First-principles data

Formula, Space group, Case, Theory, Remark, Result
LuYLa2O6, No. 6, "biaxial ε∥ = -0.8%, (100) plane", PBE, -, energy relative to the unstrained structure 1.395 meV/atom; avg. in-plane stress (+ = tension) -1.855 GPa
ScSbSe3, No. 160, pressure: 8 GPa, r2SCAN, -, atomic volume 22 Å3/atom
NiHfGe2, No. 31, "+2.4% uniaxial deformation along [001], cell otherwise fixed", PBEsol, -, density of states within about 0.2 eV of the Fermi energy 0.410 states/eV per atom; energy relative to the unstrained structure 4.970 meV/atom; uniaxial stress (tension positive) 4.518 GPa
SrAu2ZrSe4, Imm2, -, PBE, -, E_form -0.8 eV atom⁻¹
ordered BaZr0.5Ti0.5O3, No. 123, +0.8% [110] uniaxial strain, r2SCAN, -, mean transverse normal strain -0.187 %
GeSi2, P3m1, +2% uniaxial strain along [0001], LDA, -, hole conductivity effective mass (directional harmonic mean) 0.180 m_e; energy relative to the unstrained structure 4.445 meV/atom; uniaxial stress (tension positive) 3.502 GPa
Sn2VS5Se, No. 156, -1.6% [1-100] uniaxial strain, rev-vdW-DF2, -, density of states within about 0.2 eV of the Fermi energy 0.226 states/eV per atom; electron spin polarization in an energy window around EF 90.38 %; maximum site-projected spin moment 1.158 Bohr magnetons; energy relative to the unstrained structure 1.920 meV/atom; uniaxial stress (tension positive) -1.748 GPa
ordered HgSe0.5Te0.5, No. 156, +2.4% [11-20] uniaxial strain, Stillinger-Weber (force field), -, energy relative to the unstrained structure 2.462 meV/atom; uniaxial stress (tension positive) 1.056 GPa
ZnAg6Si, No. 25, "biaxial ε∥ = +1.5%, (001) plane", PBE, -, maximum distance from Zn to its first-shell neighbors 2.995 Å; ε⊥ (normal to the (001) plane) -1.418 %
PdCoPtMn, No. 99, -, LDA (VWN), not the ground state, theoretical energy band gap 0.0 eV
Na4PNF2, No. 156, -, PBE+D3, doubtful: it includes the strain energy of another functional's geometry, E_form -1.3 eV atom⁻¹
Sn2ZrBa3O9, No. 123, -, WC, -, hole conductivity effective mass (directional harmonic mean) 1.545 m_e
Al2CuCo2, No. 166, -, PBEsol, -, magnetization M 0.4 μB per atom
SnZnN2, No. 31, -, PBEsol, -, energy relative to the Pna21 ordering 91.52 meV/atom
AlInO3, No. 161, -, LDA, doubtful: it includes the strain energy of another functional's geometry, E_form -2.6 eV atom⁻¹
SnPbSr2O6, No. 123, -, PBEsol, -, atomic volume 14 Å3/atom
InHfBaGe2, No. 65, -, PBE, -, density of states within about 0.2 eV of the Fermi energy 0.391 states/eV per atom
Cu4Pt, No. 166, "biaxial ε∥ = +1.5%, (0001) plane", MEAM (force field), -, atomic volume 13 Å3/atom
ordered In0.75Ga0.25Se0.75S0.25, No. 156, -, PBE+D2, -, average electron effective mass 0.09 m_e
MnLa2Si2, No. 55, -, PBE, -, E_form -0.4 eV atom⁻¹
CoAg2Al2, R-3m, spins ferromagnetic, WC, doubtful: it includes the strain energy of another functional's geometry, E_form -0.1 eV atom⁻¹
AlScLa2O6, No. 123, -, SevenNet-l3i5 (machine-learned potential), without LO-TO splitting, highest optical phonon frequency at Γ 725 1/cm
ordered Sc0.75In0.25N, No. 12, -, PBE, -, atomic volume 12 Å3/atom
Zn4SSeTe2, Pm, -, PET-OMat-S+D3(BJ) (machine-learned potential), -, atomic volume 25 Å3/atom